Calculated properties

BaSrFe2Rh2P4 [C222] by HSE -> calculated band gap 0.00 eV
V2IrRh5 [I4/mmm] by r²SCAN -> calculated band gap 0.00 eV
TiWSi [P4/nmm] by DFT-LDA -> calculated band gap 0.00 eV
Ir3Au [R-3m] by HSE -> calculated band gap 0.00 eV
Pd3CuNi2In6 [R-3] by r²SCAN -> calculated band gap 0.00 eV
Cs2AgGaCl6 [Fm-3m] by GW (G0W0 from r2SCAN) -> calculated band gap 2.99 eV
In2Al3As5 [I-4m2], at 4 GPa by HSE -> calculated band gap 1.97 eV
RbK2TeH [P4/mmm] by HSE -> calculated band gap 3.52 eV
ZrSe2I2 [C2/m], +2% (001) biaxial strain by optB88-vdW -> calculated band gap 1.10 eV
HfSnS2Se2 [C2/m] by HSE -> calculated band gap 0.46 eV
La2YScO6 [R3] by WC -> calculated band gap 4.00 eV
Hf2ZrWN4 [Pmm2] by HISS -> calculated band gap 0.00 eV
Ba2SrO3 [Immm], +3% strain along [010], no Poisson relaxation by DD-r2SCANH -> calculated band gap 4.85 eV
ordered ZnSn0.5Ge0.5P2 [I-4] by evGW@r2SCAN -> calculated band gap 2.12 eV
ordered CsLaZn0.5Cd0.5Te3 [Amm2] by r2SCAN-L -> calculated band gap 1.95 eV
lithium antimonide [Pm-3n] by HSE -> calculated band gap 0.89 eV [experiment: Li3Sb (α, Na3As type, P63/mmc): band gap 1.0 eV (thermal gap, approximate)]
ScAgS2 [P3m1] by r²SCAN -> calculated band gap 1.83 eV
ordered Si0.5Sn0.5 [Pmna] by HSE -> calculated band gap 0.00 eV
Ti3Rh2Pd [P4/mmm] by HSE -> calculated band gap 0.00 eV
Ag5Zn [P-6m2] by r²SCAN -> calculated band gap 0.00 eV
ordered Ga0.5Al0.5N [Pmmn], at p = 8 GPa by HSEsol -> calculated band gap 3.67 eV
InAl2PAs2 [Imm2], at p = 1 GPa by TPSSh -> calculated band gap 2.10 eV
Ca2CuAuGa [Cm] by DFT-LDA -> calculated band gap 0.00 eV
alpha-germanium by r²SCAN -> calculated band gap 0.36 eV
ReInAl2 [I4/mmm] by DFT-LDA -> calculated band gap 0.00 eV
Na3AuI2 [I4/mmm] by HSE -> calculated band gap 2.91 eV
Li2MgI4 [Cmmm], in the Li2CdI4 lattice by r²SCAN -> calculated band gap 4.05 eV
LaMn2GeSi [I4mm] by GGA-PBEsol -> calculated band gap 0.00 eV
Rb2H2Te [C2/c], +1.6% (100) biaxial strain by HSE -> calculated band gap 3.82 eV
NaZnAs [P-6m2] by HSE -> calculated band gap 0.78 eV
ThOsH6 [R-3m], at p = 6 GPa by AK13 -> calculated band gap 2.46 eV
NiCu3Ag2 [P-3m1], +2% strain along [0001], no Poisson relaxation by r²SCAN -> calculated band gap 0.00 eV